Simulation summary

## tetragonal MgHgZn2Se4 (space group I-42m)
r2SCAN+rVV10 results
theoretical least direct gap: 1.45 eV

## orthorhombic Cs2RbKHf2Mo2N8 (space group Pca2_1)
HSE06 results
theoretical least direct gap: 2.99 eV
density: 5.46 g/cm³

## hexagonal Si2BO4N (space group P6_3/m)
HSE06 results
theoretical least direct gap: 6.60 eV

## rhombohedral Li8TcO6 (space group R-3)
r2SCANh results
theoretical least direct gap: 3.27 eV
density: 3.32 g/cm³
energy above competing phases: -9 meV/atom

## NaAg3Bi2Ni4V6O24 (space group I212121)
r2SCAN+U results
theoretical least direct gap: 2.04 eV

## Au2AlRhO4 (space group P-3m1)
HSE06 results
theoretical least direct gap: 2.84 eV
theoretical band gap with spin-orbit coupling: 1.88 eV

## hexagonal RhBO3 (space group P6_322)
HSE06 results
theoretical least direct gap: 3.04 eV

## zircon-type tantalum borate
HSE06 results
theoretical least direct gap: 5.30 eV
density: 8.04 g/cm³
energy above competing phases: -56 meV/atom
experimental value: density = 7.86 g/cm³ (behierite)

## trigonal CaGa2Al2As4 (space group P-3m1)
HSE06 results
theoretical least direct gap: 1.41 eV

## monoclinic Sr2PaP3 (space group C2/m)
r2SCAN+rVV10 results
theoretical least direct gap: 1.14 eV

## Dy2S3 (space group R-3c)
HSE06 results
remark: 4f levels left out
theoretical least direct gap: 3.67 eV
experimental value: Dy2S3 (Th3P4 type, I-43d): optical gap = 3.0 eV (approximate absorption edge, composition near Dy2S3)

## tetragonal NbP2S8 (space group P-4n2)
HSE06 results
theoretical least direct gap: 2.57 eV
density: 2.37 g/cm³
energy above competing phases: 12 meV/atom